Calculated properties

At the optB88-vdW level, Ti6Pt7Al16 (Fm-3m) shows a DOS within ~0.4 eV of EF of 0.342 states/eV per atom.

According to r²SCAN+SOC, monoclinic MgZr₃Pt₂PdIn₂ (#8) has a DOS within ~0.4 eV of EF of 0.443 states/eV per atom.

According to DFT-PBEsol, orthorhombic Ag₈Cu₈PO₁₁ (#21) has a DOS within ~0.4 eV of EF of 0.323 states/eV per atom.

According to DFT (LDA), Au substituting for Fe (next to 8 Fe) in Fe3Si (Fm-3m) (1 in 24) has a DOS within ~0.4 eV of EF of 1.005 states/eV per atom, a DOS spin polarization near EF of 9.27 %, a net spin magnetisation per cell of 36.15 Bohr magnetons and a highest spin magnetic moment among all atomic sites of 2.525 Bohr magnetons.

At the hybrid DFT (HSE06) level, tetragonal intermetallic SrPt₂GaAl (#119) shows a DOS within ~0.4 eV of EF of 0.379 states/eV per atom.

At the DFT (r2SCAN) level, orthorhombic RuC₂ (ruthenium carbide) (#59) shows a DOS within ~0.4 eV of EF of 0.559 states/eV per atom.

At the hybrid DFT (HSE06) level, Rh4Co (I4/m) shows a DOS within ~0.4 eV of EF of 0.655 states/eV per atom, a DOS spin polarization near EF of 7.34 % and a highest spin magnetic moment among all atomic sites of 2.486 Bohr magnetons.

According to DFT-PBEsol, Zn at the Cu position in trigonal intermetallic Pt₃Cu₂ (#164) (1 of 14 replaced) has a DOS within ~0.4 eV of EF of 0.796 states/eV per atom.